1. I4/mcm AgAuF4(100) on Cmc21 SrBi2Ta2O9(100): r2SCAN+rVV10 with HSE06 band edges valence band lineup (AgAuF4 measured from SrBi2Ta2O9) 0.523 eV, conduction band lineup (AgAuF4 measured from SrBi2Ta2O9) -0.912 eV
2. TiN(001)/ζ-Fe2N-structured W2C(101) interface: r2SCAN+rVV10 ideal work of separation 3.08 J/m2, work of adhesion (capped at twice the metal surface energy) 3.08 J/m2, contact angle 43.2 degrees, interlayer distance at the interface 1.92 Å
3. Al0.3125Ga0.6875As0.8125P0.1875–InxAl1−xP (x = 0.25) heterointerface (substrate: In0.25Al0.75P(001)): HSE06 + SOC conduction band lineup (In0.25Al0.75P measured from Al0.3125Ga0.6875As0.8125P0.1875) -0.390 eV, valence band lineup (Al0.3125Ga0.6875As0.8125P0.1875 measured from In0.25Al0.75P) 0.704 eV, calculated E_g(Al0.3125Ga0.6875As0.8125P0.1875) 1.88 eV, calculated E_g(In0.25Al0.75P) 2.20 eV
4. Im-3m Nb(100) on P4/nmm Ta2Se(001): r2SCAN+rVV10 ideal work of separation 2.21 J/m2, shortest interatomic distance across the interface 2.60 Å, ΔΦ (Nb relative to Ta2Se) -0.172 eV